Formula  System  Method  Remark  O 1s binding energy shift in the initial-state approximation, relative to the O mean in the pristine film [eV]  Initial-state O 1s core-level binding energy shift relative to the same atom in the defect-free structure [eV]
indium zinc oxide (amorphous, 1 In per 2 Zn)  O atom (bonded to 4 Zn; 3.34 Å from the defect) at an O vacancy with one H 4.2 Å away (charge -1; as H on metal; the missing O was bonded to 2 In and 2 Zn; the metals nearest to the vacant site are In at 1.6 Å, Zn at 2.0 Å, Zn at 2.5 Å, In at 3.1 Å and Zn at 3.3 Å)  r2SCAN  not checked against measurements; a learned potential made the glass; it may ionize in a larger cell; metals trap two of the electrons, and in HSE06 such forms are almost never as stable as charge +1; without the cell's charged background, about 0.2 eV higher per unit of positive charge; with the core hole its sign may differ  -0.29  -0.55
Ga₂O₃ (amorphous)  O atom (bonded to 3 Ga; 3.84 Å from the defect) at an O vacancy holding one H (charge +1; as H on metal; the missing O was bonded to 3 Ga; nearest metals Ga at 1.7 Å, Ga at 1.9 Å, Ga at 2.3 Å, Ga at 3.0 Å and Ga at 3.7 Å)  r2SCAN  not checked against measurements; a learned potential made the glass; without the cell's charged background, about 0.2 eV higher per unit of positive charge; with the core hole its sign may differ  0.28  0.15
gallium zinc oxide (amorphous, 2 Ga per 1 Zn)  O atom (neighbours Ga at 1.87 Å (which has 4 O), Ga at 1.93 Å (5 O), Zn at 1.94 Å (4 O); 2.36 Å from the defect) at interstitial H (charge -1; as H on metal; nearest metals Ga at 1.5 Å, Zn at 2.2 Å, Ga at 2.7 Å, Ga at 3.2 Å and Zn at 3.7 Å)  r2SCAN  not checked against measurements; a learned potential made the glass; usually not the lowest form at this charge; without the cell's charged background, about 0.2 eV higher per unit of positive charge; with the core hole its sign may differ  -0.31  -0.89
amorphous In-Ga oxide (In:Ga = 1:2)  O atom (bonded to 3 Ga; 3.04 Å from the defect) at an O vacancy (charge 0; the missing O was bonded to 2 In and 2 Ga; nearest metals Ga at 1.5 Å, In at 1.8 Å, In at 2.2 Å, Ga at 2.5 Å and Ga at 3.7 Å)  r2SCAN  not checked against measurements; a learned potential made the glass; with the core hole its sign may differ  -0.25  -0.15
gallium zinc oxide (amorphous, 1 Ga per 1 Zn)  O atom (bonded to 1 Ga and 3 Zn; 3.84 Å from the defect) at interstitial H (charge -1; as a hydroxyl; nearest metals Ga at 2.3 Å, Zn at 2.4 Å, Zn at 2.6 Å, Zn at 2.7 Å and Zn at 2.9 Å)  r2SCAN  not checked against measurements; a learned potential made the glass; metals trap two of the electrons; without the cell's charged background, about 0.2 eV higher per unit of positive charge; with the core hole its sign may differ  0.29  0.13
gallium zinc oxide (amorphous, 1 Ga per 2 Zn)  O atom (bonded to 1 Ga and 3 Zn; 3.56 Å from the defect) at an O vacancy holding one H (charge +1; as H on metal; the missing O was bonded to 1 Ga and 3 Zn; nearest metals Ga at 1.9 Å, Zn at 2.0 Å, Zn at 2.5 Å, Zn at 2.6 Å and Zn at 3.5 Å)  r2SCAN  not checked against measurements; a learned potential made the glass; without the cell's charged background, about 0.2 eV higher per unit of positive charge; with the core hole its sign may differ  0.15  -0.04
amorphous In-Ga-Zn-O (In:Ga:Zn = 1:3:2)  O atom (bonded to 1 In, 1 Ga and 1 Zn; 3.07 Å from the defect) at an O vacancy holding one H (charge +1; as H on metal; the missing O was bonded to 2 In and 1 Ga; nearest metals In at 1.9 Å, In at 2.1 Å, Ga at 2.8 Å, Zn at 3.3 Å and Ga at 3.4 Å)  r2SCAN  not checked against measurements; a learned potential made the glass; without the cell's charged background, about 0.2 eV higher per unit of positive charge; with the core hole its sign may differ  -0.12  0.34
indium zinc oxide (amorphous, 5 In per 1 Zn)  O atom (bonded to 4 In; 2.67 Å from the defect) at an O vacancy (charge 0; the missing O was bonded to 4 In; nearest metals In at 1.9 Å, In at 1.9 Å, In at 2.3 Å, In at 2.4 Å and In at 3.8 Å)  r2SCAN  not checked against measurements; a learned potential made the glass; it may ionize in a larger cell; with the core hole its sign may differ  0.08  0.17